{"formula": "V_O near the interface of orthorhombic Hf₀.₅Zr₀.₅O₂ with its (100) face on amorphous Al₂O₃", "case": "5.9 Å into the orthorhombic Hf0.5Zr0.5O2 from interface 1, total charge +1, reaction: H in the O vacancy → the vacancy + H on a nearby anion", "xc": "r2SCAN + harmonic transition-state theory", "remark": "one path at one site in one model; only H's modes are counted, with one too many at the saddle; no tunnelling; not checked against measurements", "factor by which the forward reaction is faster with hydrogen than with deuterium at 125 °C": 0.6, "factor by which the forward reaction is faster with hydrogen than with deuterium at 400 °C": 0.8}
{"formula": "initially bare MgO(100), with O replaced by 2 F at 5.7 per nm²", "case": "recoil ejection of Mg from the surface, kick along the outward normal to Mg, 1 Mg-O and 4 Mg-F bonds to the surface, 0.16 Å below the highest atom, 1.41 nm² cell at 0 K, one trajectory at 13.44 eV recoil", "xc": "r2SCAN molecular dynamics", "ΔE_pot(t = 5.29 fs) [eV]": 1.01, "ΔE_pot(t = 10.91 fs) [eV]": 3.04, "ΔE_pot(t = 16.14 fs) [eV]": 5.01, "ΔE_pot(t = 23.41 fs) [eV]": 6.94, "ΔE_pot(t = 32.16 fs) [eV]": 8.44, "ΔE_pot(t = 40.87 fs) [eV]": 9.63}
{"formula": "amorphous In-Ga oxide (In:Ga = 2:1)", "case": "O atom (bonded to 4 In at 2.11 to 2.44 Å), defect-free, quenched sample 8", "xc": "DFT (r2SCAN)", "remark": "such values missed their lab check; a learned potential made the glass", "¹⁷O quadrupole coupling C_Q (eQV_zz/h) [MHz]": 2.73, "EFG asymmetry parameter η": 0.45}
{"formula": "AlP (F-43m) with Be on 6.25% of the Al sites (1.5×10²¹ cm⁻³)", "case": "periodic array of neutral dopants, at the undoped r2SCAN lattice, no spin-orbit coupling", "xc": "HSE06 on r2SCAN geometries", "remark": "not checked against measurements", "ΔEV on doping (host-core aligned) [eV]": 0.172, "unfolded spectral weight of the valence band maximum [%]": 98, "fraction of the valence band edge state on beryllium [%]": 1.6, "conduction-band shift ΔEc relative to the undoped crystal, aligned at the host cores [eV]": 0.131, "spectral weight retained by the conduction band edge [%]": 100, "Be character of the CBM [%]": 1.9}
{"formula": "zinc-blende GaAs", "sg": "No. 216", "case": "Cl interstitial, charge +1, defect conc. 1E20 cm-3, w/o free-carrier scattering", "xc": "HSE06 (partly with r2SCAN force constants) + T-matrix and Boltzmann transport", "remark": "the same calculation in r2SCAN missed its lab check on dopants that give free carriers; the defect's scattering is probably a little low; from a small supercell, whose images affect the defect strongly; rough, as an atom is too loosely held to be harmonic", "lattice thermal conductivity (T = 300 K, boundary mean free path Λb = 20 nm) [W m⁻¹ K⁻¹]": 5.61, "lattice thermal conductivity (T = 300 K, boundary mean free path Λb = 100 nm) [W m⁻¹ K⁻¹]": 10.6, "lattice thermal conductivity (T = 300 K, boundary mean free path Λb = 1000 nm) [W m⁻¹ K⁻¹]": 17.1}
{"formula": "In-Ga-Zn oxide (amorphous, 4:1:1 metal atomic ratio)", "case": "O atom (bonded to 3 In; 2.97 Å from the defect) at an O vacancy (charge 0; the missing O was bonded to 2 In and 1 Ga; nearest metals Ga at 1.6 Å, In at 1.8 Å, In at 2.5 Å, In at 3.3 Å and In at 3.5 Å)", "xc": "DFT (r2SCAN)", "remark": "such values missed their lab check; a learned potential made the glass", "¹⁷O quadrupole coupling C_Q (eQV_zz/h) [MHz]": 4.77, "EFG asymmetry parameter η": 0.65}
{"formula": "amorphous In-Ga oxide (In:Ga = 1:5)", "case": "O atom (bonded to 1 In and 2 Ga; 3.92 Å from the defect) at interstitial H (charge -1; as a hydroxyl; nearest metals Ga at 2.6 Å, Ga at 2.6 Å, Ga at 2.7 Å, Ga at 2.8 Å and Ga at 3.0 Å)", "xc": "DFT (r2SCAN)", "remark": "not checked against measurements; a learned potential made the glass; metals trap two of the electrons, and in HSE06 such forms are almost never as stable as charge +1; includes a lasting rearrangement of the glass; without the cell's charged background, about 0.2 eV higher per unit of positive charge; with the core hole its sign may differ", "O 1s binding energy shift in the initial-state approximation, relative to the O mean in the pristine film [eV]": 0.17, "O 1s binding energy shift without final-state effects, relative to the same atom in the absence of the defect [eV]": 0.22}
{"formula": "shorted Hf₀.₅Zr₀.₅O₂-based FeCAP (Pca21 phase, (111) orientation) with Rh(111) electrodes", "case": "6 cation planes thick, ordered alloy, fcc Rh strained to fit the film, abrupt single-domain model, polarization counted from cubic fluorite, with 1/2 O removed and 1/2 N added for each outermost cation at its top interface, polarized toward the top interface", "xc": "RPBE on r2SCAN+rVV10 geometries", "remark": "not checked against measurements", "top-interface CBO shift from the stoichiometric-interface value [eV]": -0.39}